{"compound": "orthorhombic GaY3S6 (021) surface", "space_group": "Cmc2_1, no. 36", "method": "r2SCAN", "surface energy γ [J m⁻²]": 0.6}
{"compound": "tetragonal GaZn2CuS4", "space_group": "I-42m, no. 121", "method": "r2SCAN+rVV10", "density [g/cm^3]": 4.32, "decomposition energy (negative if stable) [meV atom⁻¹]": 3, "cohesive energy E_c [eV per atom]": 3.69}
{"compound": "orthorhombic Al2Fe3B2", "space_group": "Cmmm, no. 65", "method": "r2SCAN", "formation energy per atom [eV per atom]": -0.3}
{"compound": "high-temperature hexagonal Al2BaO4", "measured": "Al2BaO4 (P63): band gap = 5.8 eV (approximate)", "method": "HSE06", "calculated direct band gap [eV]": 5.77}